Calculated properties

- LaBi₅Al₂O₁₂ [#8]: SevenNet-0 (machine-learned potential) lowest optical phonon frequency at Γ (imaginary shown as negative) -100.5 cm⁻¹
- WMoO₆ [#103], ε_biax = -2.4% in the (001) plane: MACE-MPA-0 (machine-learned potential) lowest optical phonon frequency at Γ (imaginary shown as negative) -45.14 cm⁻¹
- Si₂GeSn [#160]: GGA-PBEsol lowest optical phonon frequency at Γ (imaginary shown as negative) 58.76 cm⁻¹
- CuLi2Sb [Fm-3m]: MACE-MPA-0 (machine-learned potential) lowest optical phonon frequency at Γ (imaginary shown as negative) -51.84 cm⁻¹